Compound & Symmetry & System & Functional & Remark & Shortest As–Zr bond length, q = -3 [Å] \\
\hline
monoclinic ordered Hf$_{0.5}$Zr$_{0.5}$O$_{2}$ & P2$_{1}$, monoclinic & interstitial arsenic (As$_\text{i}$), ordered alloy & hybrid DFT (HSE06) & the guest may have taken a host atom's site & 2.47 \\